α-As2Te3 (space group C2/m), Bi on Te's site, on the 4i site with 3 As neighbours at a mean 2.80 Å, in the growth that favours it most, with chemical potentials relative to the elements of -0.66 eV for Bi and -0.01 eV for Te by r2SCAN+rVV10 with HSE06 band edges (remark: the defect may not keep this charge in a larger cell; not checked against measurements) => formation energy with Fermi level at valence band top (charge +2) 1.24 eV
indium zinc oxide (amorphous, 1 In per 2 Zn), O atom (neighbours Zn at 1.83 Å (which has 3 O), Zn at 2.07 Å (4 O), Zn at 2.08 Å (4 O), Zn at 2.09 Å (4 O); 2.38 Å from the defect) at an O vacancy (charge +2; the missing O was bonded to 1 In and 3 Zn; nearest metals Zn at 2.1 Å, Zn at 2.3 Å, In at 2.6 Å, Zn at 2.9 Å and Zn at 2.9 Å), broadening width 1 eV, energies corrected to reproduce the experimental peak in ZnO by r2SCAN with a full core hole (remark: such values missed their lab check; a learned potential made the glass) => onset of the O K-edge absorption (where the cross-section reaches 0.25 Mb) 531.51 eV, centroid of the O K-edge absorption (over 528 to 548 eV) 538.43 eV, peak energy of the O K-edge absorption (1st of 3 peaks) 533.3 eV, peak energy of the O K-edge absorption (2nd of 3 peaks) 537.9 eV, peak energy of the O K-edge absorption (3rd of 3 peaks) 543.7 eV
cubic GaAs, substitutional Cd on the Ga site, lowest-energy configuration for each charge state by r²SCAN => relaxation volume (charge -1, Fermi level at the valence band top) 9.4 Å³, relaxation volume (charge -1, Fermi level at the conduction band bottom) -8.3 Å³, slope of the formation energy with tensile biaxial strain in the (001) plane (charge -1, Fermi level at the valence band top) -49 meV/%, slope of the formation energy with tensile strain under uniaxial stress along [110] (charge -1, Fermi level at the valence band top) -24 meV/%
reaction Mo(PhEt)2* + O* → Mo(PhEt)* + cyclo[C(CH2CH3)(O)CHCHCHCHCH]* on Mo(110) precovered with 9.1 O per nm², 1.75 nm² cell, PhEt: ethylbenzene by rev-vdW-DF2 (remark: this method missed its lab check on clean surfaces' barriers; includes a transfer of charge that depends on the cell, and is probably overstated; the path may rise further; only an estimate, as no saddle converged) => activation barrier from the separately adsorbed reactants 1.64 eV
B–O bond breaking by OH⁻(aq) in the B(OH)2-OSi(OH)3 cluster model of borosilicate glass, etchant at 1 mol/L, no additional explicit waters, associative path by ωB97M-V/SMD//B3LYP-D4 (remark: this method missed its lab check; the change with temperature is unreliable; with so few waters the barrier may be far off) => Gibbs energy barrier at 80 °C (largest rise from the reactants or any minimum reached first) 53.4 kJ/mol, log10 of the Eyring rate per bond in s⁻¹ (80 °C, 1 mol/L of etchant) 5.0
c-BN, substitutional Mn on the B site, charge 0, spin 2, about D2d symmetry, nucleus: N with 4 B at 1.54 to 1.57 Å, 3.99 Å from the atom with the most spin, mean of 4 alike by DD-PBE0 on HSE06 geometries (remark: the ground state is unsure) => isotropic ¹⁴N hyperfine coupling a 1.08 MHz, axial ¹⁴N hyperfine coupling b (A∥ = a + 2b) 0.19 MHz, quadrupole coupling eQVzz/h of ¹⁴N -0.46 MHz, net spin on the atom (in its Voronoi cell) 0.009 electrons
gaseous Hf(iPr)(NMe2)3, name: tris(dimethylamido)(isopropyl)hafnium by PBE0-D3(BJ)//ωB97X-D3(BJ) (remark: not checked against measurements) => vertical ionization energy 7.20 eV, adiabatic ionization energy 6.76 eV
aqueous-phase Ge–O bond scission by HF + H3O⁺ in the GeO2 model cluster Ge(OGeH3)(OH)2-OGeH3, explicit solvation by 3 extra waters, 1 molar etchant in preassociated form, associative channel, distinct from the lowest channel identified by ωB97M-V/C-PCM//B3LYP-D4 (remark: this method missed its lab check) => Gibbs energy barrier at 25 °C (largest rise from the reactants or any minimum reached first) 40.5 kJ/mol
W2C (space group P-31m), interstitial Ir by optB86b-vdW on r2SCAN geometries (remark: not checked against measurements) => solution energy (against bulk Ir) 4.68 eV
indium gallium oxide (amorphous, 1 In per 2 Ga), In atom (bonded to 5 O; 2.93 Å from the defect) at an O vacancy (charge +2; the missing O was bonded to 1 In and 2 Ga; nearest metals Ga at 2.1 Å, Ga at 2.2 Å, In at 2.9 Å, In at 3.3 Å and Ga at 3.4 Å) by r²SCAN (remark: not checked against measurements; a learned potential made the glass; without the cell's charged background, about 0.2 eV higher per unit of positive charge; with the core hole its sign may differ) => initial-state In 1s binding-energy shift (relative to its element's mean in the defect-free film) 0.56 eV, initial-state In 1s binding-energy shift (relative to the same atom without the defect) 0.62 eV
bulk BAs (F-43m) in which Zn substitutes for 6.25% of the B (N_Zn = 2.3×10²¹ cm⁻³), periodic charge-neutral doping, pristine r2SCAN lattice constants, SOC not included by TASK on r2SCAN geometries (remark: not checked against measurements) => number of free holes per dopant 1
α-quartz SiO2 (space group P3221), complex of substitutional Sn on the Si site and a Cu interstitial defect, charge +2, spin 1/2, about C1 symmetry, nucleus: Si with 4 O at 1.57 to 1.68 Å, 2.75 Å from the atom with the most spin by HSE06 (remark: the isotropic part lacks core polarization) => principal ²⁹Si hyperfine value (smallest in size) 2.27 MHz, principal ²⁹Si hyperfine value (middle in size) 3.47 MHz, principal ²⁹Si hyperfine value (largest in size) 4.21 MHz
hydroxylated hexagonal-phase La2O3 (0001) (OH coverage = 10.0 nm⁻²), reaction O-H* + O-La(iPrCp)2* → (O)2La(iPrCp)* + iPrCpH (later ligand exchange; following O-H* + La(iPrCp)3 → O-La(iPrCp)2* + iPrCpH; the grafted La is bonded to one O and two OH of the surface), in-plane supercell area 1.20 nm² by r2SCAN+rVV10 => Bader charge of the reacting O atom at the transition state -1.32 e, Bader charge of the reacting H atom at the transition state 0.31 e, Bader charge of the reacting La atom at the transition state 2.01 e
wurtzite AlN (space group P63mc), Ti on Al's site, charge -1, spin 1, about C3v symmetry, nucleus: Ti with 4 N at 2.07 to 2.22 Å, part of the defect and with the most spin by r2SCAN on HSE06 geometries (remark: transition-metal guests' couplings missed their lab check; the orbital term is left out, and may be large; in a test radical the isotropic part was over 25% off the all-electron value) => axial ⁴⁷Ti hyperfine coupling b (A∥ = a + 2b) -4.09 MHz
OH on S's site in free-standing monolayer SnS (puckered) by r2SCAN+rVV10 + SOC (remark: an unsure charge correction; such values missed their lab check) => transition level above valence band (-1/-2) 2.54 eV, transition level below conduction band (-1/-2) -0.76 eV, transition level relative to the vacuum level (-1/-2) -2.42 eV
CdS (space group F-43m), under uniaxial tension along [111], all other stress components relaxed by RPBE => true tensile stress (at 13.8% tensile strain) 6.62 GPa, true tensile stress (at 15% tensile strain) 6.12 GPa